First-principles data

B2GP-PLYP-D3(BJ)//ωB97X-D3(BJ) gives the process e⁻ + WF₄(OH) → WF₄ + OH⁻ (dissociative attachment, gas phase) (remark: not checked against measurements) a thermochemical threshold energy at 0 K of 2.27 eV. r2SCAN-D4//ωB97X-D3(BJ) predicts that the gas-phase dissociative ionization e⁻ + GeH2Et2 → GeH2Et⁺ + C2H5 + 2 e⁻ (remark: not checked against measurements) has a thermochemical threshold energy at 0 K of 10.21 eV. PW6B95-D3(BJ)//ωB97X-D3(BJ) gives an intermediate of the gas-phase ligand exchange Ta((CH3)3CN)(N(CH3)2)3 + AlH3 → TaH((CH3)3CN)(N(CH3)2)2 + AlH2(N(CH3)2) (spin multiplicity 1, containing both the breaking and the forming bonds) (remark: not checked against measurements) an enthalpy at 298 K relative to the separated reactants of -156.6 kJ/mol. r²SCAN predicts that N_O in amorphous Ga-Zn oxide (Ga:Zn = 2:1) (charge -1, as a nitride ion, with N bonded to Ga at 1.85 Å, Ga at 1.85 Å, Ga at 1.89 Å, Zn at 2.43 Å) (remark: a learned potential made the glass) has a highest harmonic wavenumber of the defect's atoms, with the host held of 788 cm-1 and a Bader charge of that N of -1.64 e. PBEsol ΔSCF on r2SCAN geometries gives N on As's site next to Si on Ga's site in zinc-blende GaAs (F-43m) (charge -1, atom: Ga with 1 N at 1.96 Å and 3 As at 2.44 to 2.54 Å, 2.0 Å from the defect) (remark: such values missed their lab check, which had only other elements; one k-point can split like atoms by about 0.3 eV) a core-level Ga 2p binding-energy shift (relative to the perfect crystal) of -0.11 eV. ωB97M-V//ωB97X-D3(BJ) gives gaseous ZnEt(NHMe) (name: ethyl(methylamido)zinc) (remark: the ion is at best metastable) a Zn 4s share of the extra electron's orbital in the relaxed anion of 36 %, a C 2p share of the extra electron's orbital in the relaxed anion of 9 %, a C 2s share of the extra electron's orbital in the relaxed anion of 4 %, a share of the extra electron's orbital in the relaxed anion that lies outside the free atoms' occupied shells of 43 % and a root-mean-square radius of the extra electron's orbital in the relaxed anion of 2.6 Å. HSE06 at r2SCAN's lattice gives Siᵢ in β-trisilicon tetranitride (C_3h geometry, charge q = -3) a mean distance from Si to 3 Si neighbours (for the defect's Si) of 2.344 Å. r2SCAN+rVV10 gives Y-doped wurtzite AlN with Y on 8.33% of cation sites ((0001) layer biaxially strained by +1%, one Al₄₄Y₄N₄₈ quasirandom cell, no configurational averaging) a mean Bader charge of Al of 2.49 e, a mean Bader charge of Y of 1.98 e and a mean Bader charge of N of -2.45 e. transition-state theory on optB88-vdW//r2SCAN+rVV10 predicts that the reaction Ru(tmm)(CO)3 → C7H5O3Ru* + H* (by C-H scission; Ru(tmm)(CO)3 = tricarbonyl(trimethylenemethane)ruthenium) at a full inhibitor layer of trimethoxy(propyl)silane (bound by Si(nPr)(OMe)3 → SiC5H13O2* + CH2O* + ½ H2; 2.0 per nm²) on bare molybdenum(110) (1.54 nm² surface unit cell, gas-phase pressure of 10 Pa) (remark: not checked against measurements; an unconfirmed saddle; assumes that the H is carried off; with estimated vibrations) has a log10 of the net rate per site in s⁻¹, ignoring competing reactions (150 °C) of -4.0, a log10 of the net rate per site in s⁻¹, ignoring competing reactions (250 °C) of -3.8 and a log10 of the net rate per site in s⁻¹, ignoring competing reactions (350 °C) of -3.7. HSE06 on r2SCAN+rVV10 geometries gives P42/nmc tetragonal ZrO₂, Zn on 3.12% of cation sites, compensating O vacancies on 1.56% of O sites (stress-free, Zr₃₁ZnO₆₃ SQS supercell, one configuration) (remark: the same calculation in r2SCAN+rVV10 missed its lab check) an energy relative to the polar Pca21 phase of 17.8 meV per formula unit. r2SCAN-D4//ωB97X-D3(BJ) gives the gas-phase ion-pair formation e⁻ + TeH(tBu) → Te(tBu)⁺ + H⁻ + e⁻ (remark: not checked against measurements) a thermochemical threshold energy at 0 K of 9.88 eV. HSE06 + transition-state theory with r2SCAN prefactors gives an O vacancy in amorphous In-Zn oxide (In:Zn = 2:1) (remark: a learned potential made the glass; not checked against measurements) a standard deviation over samples of the activation energy of the defect's diffusivity (charge +2, 100 to 400 °C) of 0.25 eV. RPBE//rev-vdW-DF2 gives CH2 adsorbed on Si/Ti-terminated C54-TiSi2(131) (axes a < b < c) (remark: the same calculation in rev-vdW-DF2 missed its lab check) a formation energy (against CH4(g) and H2(g)) of 0.86 eV. HSE06 gives an O atom (bonded to 1 Al at 1.80 Å and 2 In at 2.05 to 2.13 Å; 0.2 Å into the InAs from the interface) in a stack of In-terminated InAs(001)/Al₂O₃ heterostructure (remark: one small model of the interface) an intrinsic-atomic-orbital (IAO) charge of O (ground state) of -0.85 e. ωB97M-V//ωB97X-D3(BJ) predicts that gaseous SbH2(SMe) (name: dihydrido(methanethiolato)antimony) has a S 3p share of the orbital emptied by vertical ionization of 87 %, a H 1s share of the orbital emptied by vertical ionization of 11 % and a root-mean-square radius of the orbital emptied by vertical ionization of 1.6 Å. optB88-vdW//rev-vdW-DF2 gives the dissociation of adsorbed CH₃CH₂CHC into adsorbed CH₃CHCHC and H on Ir(111) (remark: the same calculation in rev-vdW-DF2 missed its lab check) an activation barrier from the adsorbed reactant of 0.86 eV. r2SCAN+rVV10//rev-vdW-DF2 gives solid V(C5H5)2 (molecular crystal, space group P21/c, 2 formula units per primitive cell) (remark: the same calculation in rev-vdW-DF2 missed its lab check on differences between like compounds; melting and decomposition are ignored; a very soft mode may overstate the entropy and pressure) a log10 of the vapor pressure in Pa (0 °C) of -1.4, a log10 of the vapor pressure in Pa (25 °C) of -0.1, a log10 of the vapor pressure in Pa (50 °C) of 1.0, a log10 of the vapor pressure in Pa (100 °C) of 2.8 and a sublimation temperature at a vapor pressure of 1 Torr of 353 K. r2SCAN+rVV10 predicts that tricarbonyl(1,3-cyclohexadiene)ruthenium adsorbed on bare Co(0001) (coverage 1.19 per nm², intact) has a shortest bond from adsorbate Ru to surface Co of 2.57 Å, a shortest bond from adsorbate O to surface Co of 2.16 Å, a shortest bond from adsorbate C to surface Co of 1.85 Å, a largest change in Ru-C bond length on adsorption of 0.252 Å, a largest change in C-O bond length on adsorption of 0.101 Å and a largest change in C-C bond length on adsorption of -0.014 Å. rev-vdW-DF2 on r2SCAN+rVV10 geometries predicts that Sr single atom on pristine 1T-phase PtS₂ monolayer, free-standing (remark: not checked against measurements; assumes that the spin changes freely) has a barrier to pass through the sheet from where it lands of 3.52 eV and a barrier to pass through the sheet from its deepest site of 3.68 eV. r2SCAN + T-matrix and Boltzmann transport predicts that Mo_{Si} in 4H-carborundum (4H, Si(k) site, q = +2, defect concentration 1×10²⁰ cm⁻³, free-carrier scattering neglected, directionally averaged) (remark: this method missed its lab check on dopants that give free carriers; the defect's scattering is probably a little low) has a lattice thermal conductivity at 300 K (free paths limited by boundaries to 20 nm) of 23.9 W/(m K), a lattice thermal conductivity at 300 K (free paths limited by boundaries to 100 nm) of 47.7 W/(m K) and a lattice thermal conductivity at 300 K (free paths limited by boundaries to 1000 nm) of 79.2 W/(m K). GGA-PBEsol gives H interstitial at the 1/3⟨11-20⟩{1-100} edge dislocation in elemental ruthenium (P6₃/mmc) (dislocation with 1/3⟨11-20⟩ Burgers vector on the (1-100) slip plane, line sense along [0001], supercell length 8.5 Å per defect along the line) (remark: the same calculation in r2SCAN missed its lab check in other metals) a binding energy to the dislocation (positive if they attract) of 0.39 eV. r²SCAN predicts that ZrO₂, polar orthorhombic phase (Pca21) (monodomain (101) film at a biaxial strain of +1%, Voigt axes set with 1 on the long axis and 3 on the polarization vector counted from the fluorite structure) (remark: not checked against measurements) has an elastic constant C44 of 82 GPa, an elastic constant C55 of 76 GPa and an elastic constant C66 of 113 GPa. RPBE on r2SCAN geometries gives Ti_{Si} in tantalum disilicide (P6₂22) (remark: not checked against measurements) a solution energy (against bulk Ti and bulk Si) of 0.88 eV. LAK on r2SCAN geometries gives an O atom (bonded to 3 In and 1 Ga at 1.85 to 2.46 Å) in amorphous mixed oxide of indium, gallium and zinc in the atomic proportions 3:2:1 (pristine structure from quench run 1) (remark: such values missed their lab check; a learned potential made the glass) a quadrupole coupling C_Q of ¹⁷O of 3.00 MHz. scalar-relativistic r2SCAN predicts that the Rh–Hf pair (neutral atoms, isolated) (lowest electronic state identified) has an energy of the next electron configuration found above the lowest (1.5 Å apart) of 0.54 eV, an energy of the next electron configuration found above the lowest (1.6 Å apart) of 0.73 eV, an energy of the next electron configuration found above the lowest (1.8 Å apart) of 0.58 eV and an energy of the next electron configuration found above the lowest (2 Å apart) of 0.34 eV. transition-state theory on optB88-vdW//r2SCAN+rVV10 (no better than guessing on published processes) gives the initial uptake of tricarbonyl(trimethylenemethane)ruthenium after the inhibitor (dimethylamino)trimethylsilane (100 Pa; a layer with a one-molecule gap in each cell wherever it stays) on Si0.5Ge0.5(100)-(2×1), with one H on each dimer atom versus amorphous SiO2 with 4.1 OH per nm² (precursor gas at 10 Pa) (remark: r2SCAN+rVV10 missed its lab check on sticking probabilities; first steps on ideal surfaces, not a film's selectivity; one patch of a glass that a learned potential made; the limits are for a further step that takes 1 s or no time; the reference surface relaxed to a lower form; the slab has a lower form; this approach missed its lab check on selectivity; uptake on H-terminated SiGe is rough; uptake on SiO2 is rough) a lower limit of log10 of the uptake rate on H-terminated SiGe over that on SiO2 (250 °C) of -0.1 and a upper limit of log10 of the uptake rate on H-terminated SiGe over that on SiO2 (250 °C) of 2.0. LAK with a full core hole on r2SCAN geometries predicts that an O atom (neighbours Zn at 1.96 Å (which has 4 O), In at 2.04 Å (4 O), In at 2.13 Å (6 O), Zn at 2.15 Å (3 O); 2.62 Å from the defect) at an O vacancy (charge 0; the missing O was bonded to 1 In, 1 Ga and 2 Zn; nearest metals Zn at 1.7 Å, Ga at 1.8 Å, Zn at 2.3 Å, In at 2.4 Å and Zn at 2.9 Å) in InGaZnO₄ (amorphous, quench rate = 3 K/ps) (spectral broadening 1 eV, measured ZnO peak used as the energy calibration standard) (remark: such values missed their lab check; a learned potential made the glass) has an onset of the O K-edge absorption (where the cross-section reaches 0.25 Mb) of 531.12 eV, a centroid of the O K-edge absorption (over 528 to 548 eV) of 538.28 eV, a peak energy of the O K-edge absorption (1st of 4 peaks) of 534.9 eV, a peak energy of the O K-edge absorption (2nd of 4 peaks) of 537.4 eV, a peak energy of the O K-edge absorption (3rd of 4 peaks) of 540.1 eV and a peak energy of the O K-edge absorption (4th of 4 peaks) of 544.4 eV. r2SCAN+rVV10 gives a freestanding (100)-oriented cubic Fm-3m HfO₂ thin film with a thickness of 2 cation layers (clean slab with symmetry constraints) (remark: not checked against measurements; keeps its phase only while its symmetry is held; the k-mesh can miss a band edge) an ionisation energy (mean of both faces) of 7.33 eV, an electron affinity (mean of both faces) of 6.19 eV and a calculated band gap (counting any surface states) of 1.14 eV. PBE0-D3(BJ)//ωB97X-D3(BJ) predicts that the vapor-phase oxidative addition (OA) step NiCl₂ + Si₂H₆ → Ni(SiH₃)₂Cl₂ (remark: the same calculation in ωB97M-V missed its lab check on activation energies; spin-contaminated; part of the path wasn't followed, so the barrier may be higher) has a transition-state enthalpy at 298 K (relative to the separated reactants, singlet path) of 11.1 kJ/mol. ωB97M-V//r2SCAN+rVV10 predicts that isopropoxodimethylaluminium adsorbed on a full inhibitor layer of acetic acid (bound by AcOH + OH* → C2H3O2* + H2O; 3.4 per nm²), less one molecule per cell, on amorphous SiO₂ surface with an OH density of 4.1 nm⁻² (A = 1.45 nm² per cell) (remark: not checked against measurements; one patch of a glass that a learned potential made; the slab has a lower form) has a molecular adsorption energy (negative if bound) of -1.43 eV. ωB97M-V/C-PCM//B3LYP-D4 predicts that the aqueous-phase Si-H cleavage reaction between HF and the SiH₂(SiH₃)-H cluster representing silicon (3 additional explicit water molecules, 1 M etchant, direct pathway without adduct formation) (remark: this method missed its lab check) has a Gibbs energy barrier at 25 °C (largest rise from the reactants or any minimum reached first) of 96.3 kJ/mol and a log10 of the Eyring rate per bond in s⁻¹ (25 °C, 1 mol/L of etchant) of -4.1. PW6B95-D3(BJ)//ωB97X-D3(BJ) predicts that the vapor-phase oxidative addition (OA) step Co(CO)₃ + H₂ → CoH₂(CO)₃ (remark: the same calculation in ωB97M-V missed its lab check on activation energies; a lower saddle may exist) has a transition-state enthalpy at 298 K (relative to the separated reactants, doublet path, step 2 of 2) of 44.0 kJ/mol.